Simulation summary

transition-state theory on optB88-vdW//r2SCAN+rVV10 gives the reaction C8H18O3P* + H2O → OctPO3H2 + OH* at a full inhibitor layer of octylphosphonic acid (bound by OctPO3H2 → PC8H18O3* + ½ H2; 5.4 per nm²) on clean (111) surface of copper (1.48 nm² surface unit cell, gas-phase pressure of 10 Pa) (remark: r2SCAN+rVV10 missed its lab check on layers' densities and losses; a higher saddle may lie on the way; an unconfirmed saddle; other bonds change too; with estimated vibrations) a log10 of the back-reaction rate constant in s⁻¹ at 250 °C of 12.9 and a log10 of the reactive uptake coefficient at 250 °C of -12.5.
transition-state theory on r2SCAN+rVV10 gives the reaction MoCl5 → MoCl4* + Cl* at a full inhibitor layer of phenylphosphonic acid (bound by PhPO3H2 → PC6H6O3* + ½ H2; 4.5 per nm²) on pristine TiN(100) (1.78 nm² surface unit cell, gas-phase pressure of 10 Pa) (remark: not checked against measurements; a product has no bond to the surface, and might desorb; each molecule is taken to wait as the bound ion; from a constrained structure, not a true saddle; the top may be a constrained point on the way into the layer; with estimated vibrations) a log10 of the back-reaction rate constant in s⁻¹ at 400 °C of 2.6.